Simulation summary

formula, symmetry, method, result
monoclinic Na2YNpO6, "P21/c, #14", r²SCAN, hole mass 15° off the c-axis 2.4 m_e; hole effective mass at 15° from the normal to the bc plane 6.1 m_e; hole effective mass along [010] 6.3 m_e
monoclinic RbKAgF6, "Cm, #8", r²SCAN, hole effective mass along [010] 14 m_e